Simulation summary

Calculations on Li at the Si position (LiSi) in 3C-carborundum in F$\bar{4}$3m (neutral, 3 unpaired electrons, 1e20 defects/cm³, 300 K, relaxation-time approximation) with HSE06 (partly with r²SCAN force constants) + T-matrix and Boltzmann transport (remark: the same calculation in r2SCAN missed its lab check; leaves out scattering by the defect's spin or reorientation; may not be converged in the phonon mesh; the change in the bonds probably reaches beyond the atoms calculated; from a small supercell, whose images affect the defect strongly) yield a phonon frequency f_50 at 50% of the accumulated κ$_{ph}$ of 2.6 THz and a phonon mean free path at 50% cumulative thermal conductivity of 1500 nm.
Calculations on Y at the Al position (YAl) in aluminium nitride (neutral, 1e20 defects/cm³, 300 K, relaxation-time approximation) with HSE06 (partly with r²SCAN force constants) + T-matrix and Boltzmann transport (remark: the same calculation in r2SCAN missed its lab check) yield a phonon frequency f_50 at 50% of the accumulated κ$_{ph}$ of 6.0 THz and a phonon mean free path at 50% cumulative thermal conductivity of 76 nm.
With PBEsol (partly with r²SCAN force constants) + T-matrix and Boltzmann transport, we obtain for Ge at the Al position (GeAl) in alpha-aluminium oxide (charge -1, no free-carrier scattering, 1e20 defects/cm³, 300 K, relaxation-time approximation) (remark: the same calculation in r2SCAN missed its lab check on dopants that give free carriers; the defect's scattering is probably a little low) a phonon frequency f_50 at 50% of the accumulated κ$_{ph}$ of 4.3 THz and a phonon mean free path at 50% cumulative thermal conductivity of 39 nm.
With PBEsol (partly with r²SCAN force constants) + T-matrix and Boltzmann transport, we obtain for interstitial Cu ($\mathrm{Cu_{i}}$) in zincblende Ge$_{0.5}$Si$_{0.5}$ (ordered model, charge +1, no free-carrier scattering, 1e20 defects/cm³, 300 K, relaxation-time approximation) (remark: the same calculation in r2SCAN missed its lab check on dopants that give free carriers; the real, disordered material conducts heat much less well) a phonon frequency f_50 at 50% of the accumulated κ$_{ph}$ of 1.3 THz and a phonon mean free path at 50% cumulative thermal conductivity of 310 nm.
Calculations on Sn at the Al position (SnAl) in aluminium arsenide (charge +1, no free-carrier scattering, 1e20 defects/cm³, 300 K, relaxation-time approximation) with r²SCAN + T-matrix and Boltzmann transport (remark: this method missed its lab check on dopants that give free carriers; the defect's scattering is probably a little low) yield a phonon frequency f_50 at 50% of the accumulated κ$_{ph}$ of 2.0 THz and a phonon mean free path at 50% cumulative thermal conductivity of 140 nm.
With PBEsol (partly with r²SCAN force constants) + T-matrix and Boltzmann transport, we obtain for V_N in cubic boron nitride in F$\bar{4}$3m (charge +1, no free-carrier scattering, 1e20 defects/cm³, 300 K, relaxation-time approximation) (remark: the same calculation in r2SCAN missed its lab check on dopants that give free carriers; the defect's scattering is probably a little low; from a small supercell, whose images affect the defect strongly; a lower structure may have been missed; this charge state may not be the stable one) a phonon frequency f_50 at 50% of the accumulated κ$_{ph}$ of 6.4 THz and a phonon mean free path at 50% cumulative thermal conductivity of 530 nm.
With PBEsol (partly with r²SCAN force constants) + T-matrix and Boltzmann transport, we obtain for Cl at a substitutional site (ClC) in cubic diamond (carbon) (charge +1, no free-carrier scattering, 1e20 defects/cm³, 300 K, relaxation-time approximation) (remark: the same calculation in r2SCAN missed its lab check on dopants that give free carriers; from a small supercell, whose images affect the defect strongly; the force constants are rough) a phonon frequency f_50 at 50% of the accumulated κ$_{ph}$ of 4.7 THz and a phonon mean free path at 50% cumulative thermal conductivity of 1500 nm.
Calculations on Sb at the Mg position (SbMg) in magnesium monoxide (charge +1, no free-carrier scattering, 1e20 defects/cm³, 300 K, relaxation-time approximation) with r²SCAN + T-matrix and Boltzmann transport (remark: this method missed its lab check on dopants that give free carriers; the defect's scattering is probably a little low) yield a phonon frequency f_50 at 50% of the accumulated κ$_{ph}$ of 6.3 THz and a phonon mean free path at 50% cumulative thermal conductivity of 22 nm.